Computed values

Task: estimate the r²SCAN result for a neutral Cu vacancy (site 3 of 3) in TiCu3O4 (titanium copper oxide) (P2/m, monoclinic) (32-atom cell).
Answer: mean outward shift of the defect site's first shell of neighbours 0.237 Å and largest shift of a host atom 0.278 Å

Q: What does HISS give for a (11-20)-oriented surface of ScInN2 (scandium indium nitride) (P3m1, trigonal) (5.3 Å film)?
A: The ionization energy is 5.35 eV.

Q: What does r²SCAN give for Ag substituting for Pb in PbHgSSe (P3m1, trigonal) (1 in 9)?
A: The lattice constant a is 4.264 Å, the lattice constant c is 7.163 Å, the mean distance from the doped site to its 3 nearest neighbours is 2.473 Å and the change in volume per atom is -1.397 %.

Task: estimate the GGA-PBEsol result for MgAl2Se2S2 (C2).
Answer: formation energy -1.05 eV per atom

Task: estimate the GGA-PBEsol result for Pd substituting for Si in C54 titanium disilicide (Fddd, orthorhombic) (1 in 24).
Answer: substitution energy 1.25 eV

Task: estimate the HSE result for the Pt-Ag compound PtAg3 (I4/mmm, tetragonal).
Answer: density of states within about 0.2 eV of the Fermi level 0.224 states/eV per atom and mean Fermi velocity 12.01 10⁵ m/s

Task: estimate the WC result for a (1 0 1)-oriented surface of La-Pd-Zn compound La4PdZn (P4/mcc, tetragonal) (7.0 Å film).
Answer: density of states within about 0.2 eV of the Fermi level 1.333 states/eV per atom

Task: estimate the PET-MAD-S 1.6 (machine-learned potential) result for Ba4Mo2S7O (C2/m, monoclinic).
Answer: highest zone-centre vibration of the computed cell 515.9 cm⁻¹ and energy of mixing from Ba2MoO4 and Ba2MoS4 in the I4/mmm structure -13.81 meV/atom

Task: estimate the PBEsol+DMFT result for a (1 0 0)-oriented surface of Fe-Pd-Ni compound Fe2PdNi (I4/mmm, tetragonal) (5.4 Å film).
Answer: largest lasting moment of a d shell in the paramagnet 2.809 μB and largest instantaneous moment of a d shell 2.929 μB

Q: What does SCAN give for the Pb3Sn2Se2Te3(1 0 0) surface (C2/m, monoclinic) (19.1 Å film)?
A: The calculated smallest direct gap is 0.289 eV.

Q: What does BLYP give for the (11-20) surface of CsCaSbCl6 (P312) (3.5 Å film)?
A: The electron affinity is 3.87 eV.

Q: What does SOGGA give for the Hf-Mn-Pd compound HfMnPd14 (P4/mmm, tetragonal)?
A: The density of states within about 0.4 eV of the Fermi level is 1.080 states/eV per atom, the spin polarisation near the Fermi level is -0.54 % and the largest spin moment on one atom is 3.820 μB.

Task: estimate the DFT-LDA result for the NaGeP(11-20) surface (P63mc, hexagonal) (9.0 Å film).
Answer: electron affinity 3.64 eV

Task: estimate the PET-MAD-S 1.6 (machine-learned potential) result for ZrTa5Nb4 (P4/mmm).
Answer: shear modulus (Hill average) 27.71 GPa, Young's modulus (Hill average) 77.06 GPa, elastic constant C11 140.2 GPa, elastic constant C12 99.86 GPa, elastic constant C13 105.6 GPa and elastic constant C33 157.0 GPa

Q: What does DFT-LDA give for the Ti-Ni-Pt-Al compound Ti2NiPtAl10 (I4/mmm, tetragonal) (remark: doubtful: it includes the strain energy of another functional's geometry)?
A: The formation energy is -0.49 eV per atom.

Q: What does r²SCAN+D3(BJ) give for Y3In3ZrTe8 (yttrium indium zirconium telluride) (R-3m, rhombohedral)?
A: The calculated gap between filled and empty levels is 0.000 eV.